DFT results

| Compound | Symmetry | System | Theory | Remark | Result |
|---|---|---|---|---|---|
| CoPtSi₂ | #26 | (010)-oriented surface, 5.9 Å thin film | DFT-PBEsol | - | surface energy per unit area 2.4 J m-2 |
| Nb₃Co₅Ni₃ | #8 | - | DFT-PBEsol | doubtful: it includes the strain energy of another functional's geometry | mixing energy relative to Nb₃Co₈ and Nb₃Ni₈ in the C2/m structure 22.08 meV/atom |